{"compound": "Ba₃AlSn₂O₉", "space_group": "P3̄m1, #164", "system": "neutral hydrogen in an interstitial position, 30-atom simulation cell", "method": "r2SCAN-L", "density of states within about 0.4 eV of the Fermi level [states/eV per atom]": 0.422}
{"compound": "YWC₂", "space_group": "Pnma, #62", "system": "boron-for-carbon substitution (next to 2 W), 1 in every 16 substituted", "method": "PBEsol", "density of states within about 0.4 eV of the Fermi level [states/eV per atom]": 0.323}
{"compound": "ordered Hf₄.₅Ti₀.₅N₂", "space_group": "P1, #1", "system": "distant pair", "method": "PBEsol", "density of states within about 0.4 eV of the Fermi level [states/eV per atom]": 0.595, "interaction energy of the pair (negative for attraction) [eV]": 0.001}
{"compound": "SrAg2AlSe4", "space_group": "I222", "method": "r2SCAN", "density of states within about 0.4 eV of the Fermi level [states/eV per atom]": 0.269}